| Formula | Space group | Case | Functional | Result |
|---|---|---|---|---|
| CaMnO2 | I41/amd | - | LDA | CBM effective mass 0.96 m₀ |
| orthorhombic Ge2N2O | Cmc21 | +2.4% strain along the [001] axis, no transverse cell relaxation | PET-OMat-S (machine-learned potential) | elastic strain energy 5.878 meV per atom; uniaxial stress (+ tensile, − compressive) 5.403 GPa |